DFT results

- orthorhombic In$_3$SbSe$_2$ [No. 71], external pressure of 0.5 GPa: WC calculated bandgap energy 0.00 eV
- rhombohedral ordered Cd$_{0.2}$Hg$_{0.4}$Zn$_{0.4}$S [No. 160]: hybrid DFT (HSE06) effective mass of electrons 0.14 mₑ
- Bi4S3SeTe2 [R3m]: DFT (LDA) direction-averaged hole mass m$_h$ (harmonic mean) 0.201 mₑ
- Ta5Pt [Cmmm]: DFT (r2SCAN) density of states within about 0.2 eV of the Fermi energy 0.746 states/eV per atom, isotropically averaged Drude plasma energy 5.111 eV, direction-averaged ρλ 9.787 10⁻¹⁶ Ω m²